Simulation summary

crystal & theory & valence band lineup (MoS$_{2}$ measured from HfO$_{2}$) [eV] & conduction band lineup (MoS$_{2}$ measured from HfO$_{2}$) [eV] & experiment \\
\hline
rhombohedral MoS$_{2}$(0001) grown on cubic HfO$_{2}$(111) & r2SCAN+rVV10 with HSE06 band edges & 2.23 & -1.79 & the interface of HfO2 with MoS2: conduction band offset = 1.52 eV (HfO2's edge is the higher, monolayer MoS2) \\